compound & space group & case & functional & remark & result \\
\hline
V$_{4}$Al$_{3}$ & I4/mmm & (100) surface plane, d$_{slab}$ = 4.7 Å & HSE & - & vacuum work function 3.54 eV \\
Sr$_{3}$Au$_{2}$ & R$\bar{3}$ & In$_{\mathrm{Au}}$, 1-in-12 replacement & optB88-vdW & - & DOS within ~0.4 eV of E$_{F}$ 0.725 states/eV per atom \\
Rb$_{2}$Se$_{5}$ & C2/m & (010) surface plane, d$_{slab}$ = 17.0 Å & HSE & - & electron affinity χ 3.08 eV \\
La3RhNi2Sn3 & P-62m & - & GGA-PBEsol & - & volume 21.7 A^3/atom \\
ScTi$_{2}$Fe$_{3}$ & P4/mmm & (110) surface plane, d$_{slab}$ = 12.5 Å & optPBE-vdW & doubtful: it includes the strain energy of another functional's geometry & specific surface energy 2.46 J m⁻² \\
antifluorite dimagnesium carbide & - & (110) surface plane, d$_{slab}$ = 7.7 Å & r²SCAN & - & electron affinity χ 3.46 eV \\
Ga$_{3}$BN$_{3}$P & P3m1 & (11$\bar{2}$0) surface plane, d$_{slab}$ = 4.8 Å & WC & doubtful: it includes the strain energy of another functional's geometry & specific surface energy 1.67 J m⁻² \\
ScRhGe & Pnma & (010) surface, 6.2 Å film & r²SCAN & - & computed bandgap 0.00 eV \\